formula	system	functional	remark	result
an O vacancy with added N near the interface of amorphous Al2O3 on bixbyite In2O3(001)	1.2 Å into the amorphous Al2O3 from interface 1	TASK	one site in one model; the same calculation in HSE06 missed its lab check	+3/+2 ionization level above the VBM of bixbyite In2O3 0.89 eV; +2/0 ionization level above the VBM of bixbyite In2O3 1.21 eV; 0/-1 ionization level above the VBM of bixbyite In2O3 1.91 eV
the aqueous cleavage of the Si-N bond of Si(OH)3-N(CH3)2 (a cluster model of SiCN) by F⁻	3 further explicit waters, etchant at 1 mol/L, associative path	r²SCAN-D4/SMD//B3LYP-D4	this method missed its lab check; ωB97M-V's Si-N barriers are far below those from measured etch rates	Gibbs energy of activation at 25 °C taken as the largest increase from the reactants or any preceding minimum 38.4 kJ/mol; lg(k/s⁻¹) per bond from Eyring theory at 25 °C and c(etchant) = 1 mol/L 6.1